Computed values

crystal, space group, system, observed, functional, remark, result
ordered GaSb0.5PAs0.5, Pmm2, -, -, r2SCAN, -, density of states within about 0.4 eV of the Fermi level 0.378 states/eV per atom
CuCr2Te4, Fd-3m, spins up-up-down-down, "CuCr2Te4 (spinel, Fd-3m): ordered moment = 1.982 μB (for Cr, 298 K, B site)", PBEsol, -, density of states within about 0.4 eV of the Fermi level 0.419 states/eV per atom; largest spin moment on one atom 2.757 μB; energy relative to the parallel start 89.05 meV per Cr atom
NiBi2O6, P42/mnm, spins alternating (001) planes, -, PBEsol, -, density of states within about 0.4 eV of the Fermi level 0.380 states/eV per atom; largest spin moment on one atom 0.636 μB; energy relative to the ferromagnetic start 2.91 meV per Ni atom
FeSn, C2/m, spins ferromagnetic, "FeSn (hexagonal, P6/mmm): ordered moment = 1.5 μB (for Fe, neutron diffraction)", PBEsol, -, density of states within about 0.4 eV of the Fermi level 0.808 states/eV per atom; spin polarisation near the Fermi level -39.51 %; largest spin moment on one atom 2.033 μB
ordered Sn1.25Si0.75Pb, P3m1, +1.5% biaxial strain in the (11-20) plane, -, PBEsol, -, "density of states within about 0.4 eV of the Fermi level 0.271 states/eV per atom; energy relative to the unstrained cell 3.492 meV/atom; mean in-plane stress, positive in tension 1.178 GPa"
Zn2Ni12CuAg, Cmmm, -, -, PBEsol, -, density of states within about 0.4 eV of the Fermi level 1.339 states/eV per atom; spin polarisation near the Fermi level -42.99 %; largest spin moment on one atom 0.476 μB
silver gallium telluride (AgGaTe2), Amm2, -1.6% uniaxial strain along [010], -, r2SCAN, -, "density of states within about 0.4 eV of the Fermi level 0.236 states/eV per atom; energy relative to the unstrained cell 0.786 meV/atom; uniaxial stress, positive in tension -0.544 GPa"
FeCu3C6N6, P-31m, on the lattice of FeAg3C6N6, -, r2SCAN, -, density of states within about 0.4 eV of the Fermi level 0.374 states/eV per atom; spin polarisation near the Fermi level -69.85 %; largest spin moment on one atom 0.659 μB
tantalum disulfide (TaS2), Pa-3, -, -, r2SCAN+rVV10, -, density of states within about 0.4 eV of the Fermi level 0.815 states/eV per atom
SnPt2SeS2, C2/m, -, -, PBEsol, -, density of states within about 0.4 eV of the Fermi level 0.331 states/eV per atom; shear modulus (Hill average) 21.06 GPa; Young's modulus (Hill average) 54.46 GPa; Poisson's ratio (Hill average) 0.293; longitudinal speed of sound in a polycrystal 2.820 km/s; transverse speed of sound in a polycrystal 1.526 km/s
IrCo2Ni2, P4/n, -, -, r2SCAN, -, density of states within about 0.4 eV of the Fermi level 0.974 states/eV per atom; spin polarisation near the Fermi level -57.09 %; largest spin moment on one atom 1.975 μB
VFePd4, Cmmm, -, -, PBEsol, doubtful, density of states within about 0.4 eV of the Fermi level 0.794 states/eV per atom; shear modulus (Hill average) 84.33 GPa; Young's modulus (Hill average) 221.3 GPa; largest spin moment on one atom 2.755 μB; Poisson's ratio (Hill average) 0.312; longitudinal speed of sound in a polycrystal 5.369 km/s
Pt2Al, Pnma, -, -, LDA, -, density of states within about 0.4 eV of the Fermi level 0.369 states/eV per atom
Mn8V3CrIr4, Pm-3m, on the lattice of Ti8V3CrIr4, -, PBEsol, doubtful, density of states within about 0.4 eV of the Fermi level 0.688 states/eV per atom; spin polarisation near the Fermi level 44.58 %; largest spin moment on one atom 3.093 μB
ordered Ge2.5Si1.5C3, Cm, +2% biaxial strain in the (001) plane, -, PBEsol, -, "density of states within about 0.4 eV of the Fermi level 0.096 states/eV per atom; mean in-plane stress, positive in tension 5.532 GPa"
lanthanum cuprate (La2CuO4), Cmce, -, -, vdW-DF3-opt2, -, density of states within about 0.4 eV of the Fermi level 0.149 states/eV per atom
Ba2Cu2BiAs, P-6m2, at 1 GPa, -, LDA, -, density of states within about 0.4 eV of the Fermi level 0.236 states/eV per atom
NbSi2C3, P3m1, -, -, r2SCAN, -, density of states within about 0.4 eV of the Fermi level 0.204 states/eV per atom
Y2Ir6Al3B, P-6m2, -, -, LDA, -, density of states within about 0.4 eV of the Fermi level 0.486 states/eV per atom
ordered Sc2GeTe0.25Se0.75, R-3m, on the lattice of Sc8Si4TeSe3, -, AM05, -, density of states within about 0.4 eV of the Fermi level 0.271 states/eV per atom
Co6NiTa2V2, P3m1, -, -, HSE06, -, density of states within about 0.4 eV of the Fermi level 0.415 states/eV per atom
Ta2WFe, P4/mmm, spins alternating (110) planes, -, PBEsol, -, density of states within about 0.4 eV of the Fermi level 0.799 states/eV per atom; largest spin moment on one atom 0.338 μB; energy relative to the ferromagnetic start 33.63 meV per Fe atom
W2Re3S6Se4, Cm, at 8 GPa, -, LAK, -, density of states within about 0.4 eV of the Fermi level 0.260 states/eV per atom
ordered Si4Sn0.5Ge2.5C, Fmm2, +1.5% shear strain between [100] and [010], -, PBEsol, -, density of states within about 0.4 eV of the Fermi level 0.168 states/eV per atom; energy relative to the unstrained cell 0.513 meV/atom; shear stress 0.582 GPa